Simulation summary

Formula	Space group	Method	Remark	Result	expt.
Ag1 Re2	Fmmm	PET-OMAD-S (machine-learned potential)	without LO-TO splitting	highest optical phonon frequency at Γ 206 cm-1	-
Fe	Fm3̄m	DFT-PBEsol	doubtful	density of states within about 0.2 eV of the Fermi energy 1.629 states/eV per atom; average vF 3.750 10⁵ m/s; Voigt–Reuss–Hill shear modulus 190.1 GPa; isotropic Young's modulus in the Voigt–Reuss–Hill (VRH) scheme 476.2 GPa; single-crystal elastic constant C11 473.3 GPa; single-crystal elastic constant C12 244.3 GPa	Fe (Im-3m): shear modulus = 81.6 GPa (293 K); Fe (α, Im-3m): Young's modulus = 200 GPa